Simulation summary

crystal; space group; theory; highest optical phonon frequency for q → 0 including the nonanalytic term [cm-1]
gadolinium magnesium zirconium oxide Gd2MgZrO6; P21/c, No. 14; r²SCAN, with HSE06's ε∞; 682
Sn22GdSbO48; Cmm2, No. 35; r²SCAN, with PBEsol's ε∞; 775